Compound & Symmetry & Functional & Remark & Result \\
\hline
NiPt15Zn4 & No. 123 & r2SCAN meta-GGA & - & magnetization M 0.00 μB per atom \\
VMnCoGa & No. 215 & r2SCAN meta-GGA & metallic, and in good metals electrons carry most of the heat & B/G 1.00; P-wave velocity VP 5.33 km s⁻¹; shear-wave speed cs 3.49 km s⁻¹; average acoustic velocity 3.82 km s⁻¹; T_Debye 493 K; κph,min 1.3 W/m·K \\